Computed values

| compound | space group | case | functional | remark | result | experiment |
|---|---|---|---|---|---|---|
| Fe₂Ru₉Cu | P4/mmm | - | r2SCAN | doubtful | density of states within about 0.4 eV of the Fermi energy 1.011 states/eV per atom; spin polarisation in the vicinity of the Fermi level -4.56 %; maximum local spin moment 2.711 Bohr magnetons | - |
| Y₆AgIn₅ | Cmmm | under uniaxial strain of +0.8% in the [001] direction | PBEsol | - | density of states within about 0.4 eV of the Fermi energy 0.662 states/eV per atom | - |
| TaNb₅C₆ | Amm2 | - | PBEsol | - | density of states within about 0.4 eV of the Fermi energy 0.750 states/eV per atom | - |
| CrWCo₁₀ | Cm | - | mBEEF | doubtful | density of states within about 0.4 eV of the Fermi energy 0.913 states/eV per atom; spin polarisation in the vicinity of the Fermi level -42.08 %; maximum local spin moment 2.218 Bohr magnetons | - |
| Hf6MnAsP | P-6 | spins ferromagnetic | r2SCAN | - | density of states within about 0.4 eV of the Fermi energy 0.632 states/eV per atom; spin polarisation in the vicinity of the Fermi level -1.48 % | - |
| Ge₃Sc₂Se₃Te₃ | R3m | P = 4 GPa | HSE06 | - | density of states within about 0.4 eV of the Fermi energy 0.151 states/eV per atom | - |
| YScTe₄ | C2/m | - | r2SCAN | - | density of states within about 0.4 eV of the Fermi energy 0.343 states/eV per atom; total energy with respect to the C2/c-ordered phase -0.305 meV/atom | - |
| PtNi | R3̄m | spin-paired calculation | r2SCAN | - | density of states within about 0.4 eV of the Fermi energy 1.757 states/eV per atom | - |
| Ca₂CeIn₉ | I4/mmm | - | PBEsol | - | density of states within about 0.4 eV of the Fermi energy 1.019 states/eV per atom; spin polarisation in the vicinity of the Fermi level 29.26 %; maximum local spin moment 0.597 Bohr magnetons | - |
| Sb₃Al₅N₇P | P3m1 | - | BEEF-vdW | - | density of states within about 0.4 eV of the Fermi energy 0.291 states/eV per atom | - |
| NiCo | Pmma | at 9 GPa | TM | - | density of states within about 0.4 eV of the Fermi energy 0.942 states/eV per atom; spin polarisation in the vicinity of the Fermi level -69.40 %; maximum local spin moment 1.759 Bohr magnetons | NiCo (Fm-3m) at ambient pressure: ordered moment = 1.8 μB (for Co, neutron diffraction) |
| CoPt₇ | Fm3̄m | ferromagnetic configuration | PBEsol+SOC | - | density of states within about 0.4 eV of the Fermi energy 1.330 states/eV per atom; maximum local spin moment 2.034 Bohr magnetons; maximum on-site orbital magnetic moment (absolute value) 0.055 Bohr magnetons | - |